First-principles data

compound  theory  remark  result
film of Fe(111) on TlInTe$_2$(110)  r²SCAN+rVV10  this method failed a lab check: work of separation  work per unit area to separate the interface into two free surfaces 1.46 J/m2
film of NdCd(110) on rhombohedral BaTiO$_3$(11$\bar{2}$0)  r²SCAN+rVV10  this method failed a lab check: work of separation  work per unit area to separate the interface into two free surfaces 2.28 J/m2
P6/mmm LaCu2(0001) on I4/mcm CuAl2(110)  r²SCAN+rVV10  -  work per unit area to separate the interface into two free surfaces 2.78 J/m2; d$_{min}$ (film–substrate) 2.33 Å; Φ(LaCu$_2$) − Φ(CuAl$_2$) -0.18 eV
film of PdCoO$_2$(01$\bar{1}$2) on TlBiTe$_2$(11$\bar{2}$0)  r²SCAN+rVV10  this method failed a lab check: work of separation  work per unit area to separate the interface into two free surfaces 0.84 J/m2
film of K(110) on B$_4$C(010)  r²SCAN+rVV10  this method failed a lab check: work of separation  work per unit area to separate the interface into two free surfaces 0.95 J/m2
film of CuAlTe$_2$(110) on CdSnP$_2$(110)  r²SCAN+rVV10  -  reversible work per unit area to separate the interface into two free surfaces 1.40 J/m2; closest approach of atoms across the junction 2.22 Å; interface dipole energy -0.06 eV
In(101)/CaTiO$_3$(100) (orthorhombic perovskite structure) interface  r²SCAN+rVV10  this method failed a lab check: a work of adhesion's change between two substrates  reversible work per unit area to separate the interface into two free surfaces 0.61 J/m2; work of adhesion W$_{ad}$ (at most 2γ_metal) 0.61 J/m2; equilibrium wetting angle θ$_{eq}$ 80 deg
film of Er(10$\bar{1}$0) on Ni$_3$S$_2$(10$\bar{1}$1)  r²SCAN+rVV10  -  work per unit area to separate the interface into two free surfaces 3.27 J/m2; d$_{min}$ (film–substrate) 2.56 Å; Φ(Er) − Φ(Ni$_3$S$_2$) -1.14 eV
film of Ta$_3$AlC$_2$(0001) on KLaO$_2$(10$\bar{1}$4)  r²SCAN+rVV10  this method failed a lab check: work of separation  work per unit area to separate the interface into two free surfaces 1.25 J/m2
film of HfSiO$_4$(100) on trigonal Pr$_2$O$_3$(0001)  r²SCAN+rVV10  -  work per unit area to separate the interface into two free surfaces 1.95 J/m2; d$_{min}$ (film–substrate) 2.01 Å; interface dipole potential 1.40 eV
film of Ba$_2$ZrO$_4$(001) on InAs(110)  r²SCAN+rVV10  -  work per unit area to separate the interface into two free surfaces 0.60 J/m2; d$_{min}$ (film–substrate) 2.15 Å; interface dipole potential -2.58 eV
F-43m BeSe(110) on P-4m2 AlInAs2(100) [zincblende (110)]  r²SCAN+rVV10  -  work per unit area to separate the interface into two free surfaces 0.25 J/m2; d$_{min}$ (film–substrate) 2.25 Å; interface dipole potential -0.21 eV
film of WSi$_2$(001) on LiTa$_3$O$_8$(010)  r²SCAN+rVV10  this method failed a lab check: work of separation  work per unit area to separate the interface into two free surfaces 1.53 J/m2
Ir(111)/MgO(110) (rock salt structure) interface  r²SCAN+rVV10  this method failed a lab check: a work of adhesion's change between two substrates  reversible work per unit area to separate the interface into two free surfaces 2.16 J/m2; work of adhesion W$_{ad}$ (at most 2γ_metal) 2.16 J/m2; equilibrium wetting angle θ$_{eq}$ 105 deg
film of AlGaAs$_2$(100) [zincblende (110)] on orthorhombic perovskite BaTiO$_3$(010)  r²SCAN+rVV10  -  work per unit area to separate the interface into two free surfaces 1.65 J/m2; d$_{min}$ (film–substrate) 1.81 Å; interface dipole potential 1.82 eV
Fd-3m YNi2(100) on Pm-3n Cr3Si(100)  r²SCAN+rVV10  -  work per unit area to separate the interface into two free surfaces 3.95 J/m2; d$_{min}$ (film–substrate) 2.20 Å; Φ(YNi$_2$) − Φ(Cr$_3$Si) -0.13 eV